| Compound | Symmetry | Theory | Result |
|---|---|---|---|
| Ca₅O₈Y₂ (111) | C2/m, No. 12 | r2SCAN meta-GGA | E_surf 1.02 J/m^2 |
| AsIrPd₂Te₂ (001) | Pnma, No. 62 | r2SCAN meta-GGA | E_surf 0.40 J/m^2 |
| GeIr₂SiTa₂ | P4̄m2, No. 115 | the study of doping limits (r2SCAN, against HSE06's band edges) | p-type doping limit above the VBM -0.15 eV; CBM energy minus n-type Fermi-level pinning energy -0.50 eV |
| Ge₆Mo₅Si₆Tc | Cmm2, No. 35 | r2SCAN meta-GGA | elastic shear modulus 138 GPa; E 333 GPa |